First-principles data

With PET-OMat-S (machine-learned potential), we obtain for Al4CuIr2Pt (P4mm) a cell volume per atom of 13.9 Å3/atom.
With PET-OMat-S (machine-learned potential), we obtain for InMgSrBa (F-43m) a frequency of the lowest Γ-point optical mode (negative values denote imaginary frequencies) of 66.05 cm^-1.
With WC, we obtain for NbIrSn (F-43m) a m_e* of 0.22 m₀.
With DFT (LDA), we obtain for Zn2Al2Ba (I4/mmm) a density of states N(E) averaged over approximately E_F ± 0.2 eV of 0.421 states/eV per atom.
Calculations on SnPb3Te4 (C2/m) with GAM yield a G_Hill of 20.31 GPa, an isotropic Young's modulus in the Voigt–Reuss–Hill (VRH) scheme of 49.74 GPa, a polycrystalline Poisson's ratio ν (Hill average) of 0.225, a longitudinal wave speed c_L in a polycrystal of 2.899 km s⁻¹ and a polycrystalline shear wave velocity of 1.728 km s⁻¹.
Calculations on KIBr2 (R-3m) with PET-OMAD-S+D3(BJ) (machine-learned potential) (remark: without LO-TO splitting) yield a highest-frequency Γ mode without LO–TO splitting of 174 cm^-1.
With DFT (LDA), we obtain for VZr2C2N (I4/mmm) a density of states N(E) averaged over approximately E_F ± 0.2 eV of 0.591 states/eV per atom, a spin polarization near E_F of 12.15 % and a maximum site-projected spin moment of 0.171 Bohr magnetons.
With r2SCAN+rVV10, we obtain for Nb2PdNiZn2In2 (P-4m2) a ΔH_f of -0.05 eV per atom.
With N12, we obtain for AgIr2Y2 (Immm) a density of states N(E) averaged over approximately E_F ± 0.2 eV of 0.518 states/eV per atom.
With BEEF-vdW, we obtain for TiNb2Sn (P42/mmc) a density of states N(E) averaged over approximately E_F ± 0.2 eV of 1.665 states/eV per atom.
Calculations on Ca6SiGeO2 (Fm-3m) with DFT (LDA) yield a G_Hill of 57.88 GPa, an isotropic Young's modulus in the Voigt–Reuss–Hill (VRH) scheme of 136.7 GPa, a highest zone-center phonon frequency of the computed cell of 410.1 cm^-1, a polycrystalline Poisson's ratio ν (Hill average) of 0.181, a longitudinal wave speed c_L in a polycrystal of 6.835 km s⁻¹ and a polycrystalline shear wave velocity of 4.265 km s⁻¹.
Calculations on InZr4B2Se (P-6m2) with SevenNet-0 (machine-learned potential) yield a cell volume per atom of 18.4 Å3/atom.